First-principles data

* CoPt2Ge4 (space group C2/m): r2SCAN average DOS within approximately ±0.2 eV of the Fermi level 0.318 states/eV per atom
* tetragonal CaY2Zn2 (space group P4/mbm): HSE06 average DOS within approximately ±0.2 eV of the Fermi level 0.825 states/eV per atom
* CaAuBi2 (space group P4/nmm), (101) surface, 12.6 Å film: LDA average DOS within approximately ±0.2 eV of the Fermi level 0.402 states/eV per atom
* tetragonal MoIr2Al (space group P4/mmm): WC average DOS within approximately ±0.2 eV of the Fermi level 0.313 states/eV per atom, average Fermi velocity 6.633 10⁵ m/s